Task: estimate the transition-state theory on RPBE with PBEsol's prefactor result for a single Co adatom on two layers of pseudomorphic Co on Rh(111) (remark: not checked against measurements; it's partly embedded in the top layer; the added element's arrangement is assumed; only a scale, as the barrier is under 3 kT).
Answer: jump rate per path along the easiest diffusion direction at 250 °C 4.1e+11 s⁻¹ and jump rate per path along the easiest diffusion direction at 400 °C 7.7e+11 s⁻¹

Task: estimate the transition-state theory on PBEsol with r2SCAN+rVV10's prefactor result for a single F adatom on Ir(100) (remark: the same calculation in r2SCAN+rVV10 missed its lab check on barriers).
Answer: jump rate per path along the easiest diffusion direction at 25 °C 1.5e+09 s⁻¹, jump rate per path along the easiest diffusion direction at 100 °C 8.8e+09 s⁻¹, jump rate per path along the easiest diffusion direction at 250 °C 6.4e+10 s⁻¹ and jump rate per path along the easiest diffusion direction at 400 °C 1.9e+11 s⁻¹

Q: What does transition-state theory on PBEsol with r2SCAN+rVV10's prefactor give for an adsorbed Pb monomer on fully H-capped Si(111) (one H per topmost Si) (remark: the same calculation in r2SCAN+rVV10 missed its lab check on barriers; it has partly or wholly broken a bond of the surface)?
A: The jump rate per path along the easiest diffusion direction at 25 °C is 700 s⁻¹, the jump rate per path along the easiest diffusion direction at 100 °C is 65000 s⁻¹, the jump rate per path along the easiest diffusion direction at 250 °C is 1.1e+07 s⁻¹ and the jump rate per path along the easiest diffusion direction at 400 °C is 2e+08 s⁻¹.

Q: What does transition-state theory on PBEsol with r2SCAN+rVV10's prefactor give for a single In adatom on 1L-MoSe₂ (remark: the same calculation in r2SCAN+rVV10 missed its lab check on barriers)?
A: The jump rate per path along the easiest diffusion direction at 25 °C is 3.2e+10 s⁻¹ and the jump rate per path along the easiest diffusion direction at 100 °C is 7.4e+10 s⁻¹.

Task: estimate the transition-state theory on PBEsol result for single-atom Ni on monolayer h-BN (remark: the same calculation in r2SCAN+rVV10 missed its lab check on barriers; the prefactor is assumed, and may be tenfold off).
Answer: jump rate per path along the easiest diffusion direction at 25 °C 1.6e+07 s⁻¹, jump rate per path along the easiest diffusion direction at 100 °C 2.6e+08 s⁻¹, jump rate per path along the easiest diffusion direction at 250 °C 7.1e+09 s⁻¹ and jump rate per path along the easiest diffusion direction at 400 °C 4.7e+10 s⁻¹

Q: What does transition-state theory on PBEsol with r2SCAN+rVV10's prefactor give for a single H atom adsorbed on Pt(100) (remark: the same calculation in r2SCAN+rVV10 missed its lab check on barriers)?
A: The jump rate per path along the easiest diffusion direction at 25 °C is 2.2e+09 s⁻¹, the jump rate per path along the easiest diffusion direction at 100 °C is 1.5e+10 s⁻¹, the jump rate per path along the easiest diffusion direction at 250 °C is 1.3e+11 s⁻¹ and the jump rate per path along the easiest diffusion direction at 400 °C is 4.6e+11 s⁻¹.

Task: estimate the transition-state theory on PBEsol result for a single Mg adatom on W(211) (remark: the same calculation in r2SCAN+rVV10 missed its lab check on barriers).
Answer: jump rate per path along the easiest diffusion direction at 25 °C 1.9e+08 s⁻¹, jump rate per path along the easiest diffusion direction at 100 °C 1.3e+09 s⁻¹, jump rate per path along the easiest diffusion direction at 250 °C 1.2e+10 s⁻¹ and jump rate per path along the easiest diffusion direction at 400 °C 4.2e+10 s⁻¹

Q: What does transition-state theory on r2SCAN+rVV10 with PBEsol's prefactor give for a single Bi atom adsorbed on Hf(0001) (remark: this method missed its lab check on barriers; the slab's magnetism may be an artefact)?
A: The jump rate per path along the easiest diffusion direction at 25 °C is 8.8e+09 s⁻¹ and the jump rate per path along the easiest diffusion direction at 100 °C is 2.3e+10 s⁻¹.

Task: estimate the transition-state theory on r2SCAN+rVV10 result for one Pd adatom on H-terminated Ru(0001) with H in every fcc hollow (remark: this method missed its lab check on barriers).
Answer: jump rate per path along the easiest diffusion direction at 25 °C 2.8e+06 s⁻¹, jump rate per path along the easiest diffusion direction at 100 °C 4e+07 s⁻¹, jump rate per path along the easiest diffusion direction at 250 °C 8.3e+08 s⁻¹ and jump rate per path along the easiest diffusion direction at 400 °C 4.4e+09 s⁻¹

Q: What does transition-state theory on HSE06//r2SCAN+rVV10 with r2SCAN+rVV10's prefactor give for atomic Ni on a single PtSe₂ sheet (1T polytype, isolated adatom) (remark: the same calculation in r2SCAN+rVV10 missed its lab check on barriers)?
A: The jump rate per path along the easiest diffusion direction at 25 °C is 6.9e+10 s⁻¹ and the jump rate per path along the easiest diffusion direction at 100 °C is 1.6e+11 s⁻¹.

Task: estimate the transition-state theory on RPBE with r2SCAN+rVV10's prefactor result for a single In adatom on Cu(110) (remark: the same calculation in r2SCAN+rVV10 missed its lab check on barriers).
Answer: jump rate per path along the easiest diffusion direction at 25 °C 3.4e+09 s⁻¹, jump rate per path along the easiest diffusion direction at 100 °C 1.1e+10 s⁻¹ and jump rate per path along the easiest diffusion direction at 250 °C 4.6e+10 s⁻¹

Task: estimate the transition-state theory on RPBE with r2SCAN+rVV10's prefactor result for a single Ag atom adsorbed on Al(100) (remark: the same calculation in r2SCAN+rVV10 missed its lab check on barriers).
Answer: jump rate per path along the easiest diffusion direction at 25 °C 16000 s⁻¹, jump rate per path along the easiest diffusion direction at 100 °C 730000 s⁻¹, jump rate per path along the easiest diffusion direction at 250 °C 5.7e+07 s⁻¹ and jump rate per path along the easiest diffusion direction at 400 °C 6.4e+08 s⁻¹

Q: What does transition-state theory on RPBE with r2SCAN+rVV10's prefactor give for a single S atom adsorbed on Ag(100) (remark: the same calculation in r2SCAN+rVV10 missed its lab check on barriers)?
A: The jump rate per path along the easiest diffusion direction at 25 °C is 4.0 s⁻¹, the jump rate per path along the easiest diffusion direction at 100 °C is 1000 s⁻¹, the jump rate per path along the easiest diffusion direction at 250 °C is 560000 s⁻¹ and the jump rate per path along the easiest diffusion direction at 400 °C is 1.9e+07 s⁻¹.

Task: estimate the transition-state theory on RPBE with PBEsol's prefactor result for a single Ti adatom on Ti(0001) with 1.5% in-plane biaxial tension (remark: not checked against measurements; only a scale, as the barrier is under 3 kT).
Answer: jump rate per path along the easiest diffusion direction at 25 °C 9.9e+10 s⁻¹, jump rate per path along the easiest diffusion direction at 100 °C 1.6e+11 s⁻¹, jump rate per path along the easiest diffusion direction at 250 °C 2.9e+11 s⁻¹ and jump rate per path along the easiest diffusion direction at 400 °C 4e+11 s⁻¹

Q: What does transition-state theory on r2SCAN+rVV10 give for an individual Al adatom on Mo(110) at +3% (tensile) in-plane biaxial strain (remark: not checked against measurements)?
A: The jump rate per path along the easiest diffusion direction at 25 °C is 15000 s⁻¹, the jump rate per path along the easiest diffusion direction at 100 °C is 760000 s⁻¹, the jump rate per path along the easiest diffusion direction at 250 °C is 6.5e+07 s⁻¹ and the jump rate per path along the easiest diffusion direction at 400 °C is 7.6e+08 s⁻¹.

Task: estimate the transition-state theory on r2SCAN+rVV10 result for a single H atom adsorbed on Zn(0001) (remark: this method missed its lab check on barriers).
Answer: jump rate per path along the easiest diffusion direction at 25 °C 2.3e+11 s⁻¹ and jump rate per path along the easiest diffusion direction at 100 °C 4.6e+11 s⁻¹

Q: What does transition-state theory on r2SCAN+rVV10 with PBEsol's prefactor give for a single Ti atom adsorbed on Pd(111) (remark: this method missed its lab check on barriers; the slab's magnetism may be an artefact; only a scale, as the barrier is under 3 kT)?
A: The jump rate per path along the easiest diffusion direction at 400 °C is 2.5e+11 s⁻¹.